r2SCAN+rVV10 run on (101) surface of α-cristobalite SiO2 with 4.9 Q³ silanols/nm², loss peak (mostly the O-H stretch of weakly hydrogen-bonded OH bonded to Si; the lower in wavenumber of 2 such) in the infrared difference spectrum (after less before, reacting groups only, field normal to the surface, 20 cm-1 line width) of the step O-HfBr3* + H → O-HfBr2* + HBr (earlier: HfBr4 binds at O-H and loses Br as HBr), 1.6 nm² cell (remark: not checked against measurements; the product may have lower forms) finished: loss of infrared intensity per cell, expressed as that of a single line of equal height = 110 km/mol
r2SCAN+rVV10 run on amorphous InGaZnO4 with 6.9 OH per nm², loss peak (mostly the O-H stretch of hydrogen-bonded OH bonded to Ga) in the infrared difference spectrum (after less before, reacting groups only, field normal to the surface, 20 cm-1 line width) of the step O-ZrCl3* + H2O → O-ZrCl2(OH)* + HCl (earlier: ZrCl4 binds at O-H and loses Cl as HCl), 1.2 nm² cell (remark: not checked against measurements; one small patch, and a learned potential made the glass; other bonds also changed, which the equation doesn't show; the product may have lower forms) finished: loss of infrared intensity per cell, expressed as that of a single line of equal height = 1.1 km/mol